When La on Hf's site (2.4 Å into the orthorhombic Hf0.5Zr0.5O2 from the electrode's outer plane that the polarization points towards; nearest its centre are La at 0.0 Å, O at 2.4 Å and O at 2.4 Å) in a stack of W(001)/o-Hf0.5Zr0.5O2/W(001) capacitor is calculated with PBEsol on r2SCAN geometries (remark: atoms' shifts narrowly missed their lab check; one small model of the interface), the initial-state W 4f BE with the defect minus that without it, for one atom 3.7 Å from the defect center is -0.11 eV and the initial-state Hf 4f BE with the defect minus that without it, for one atom 3.8 Å from the defect center is 0.12 eV.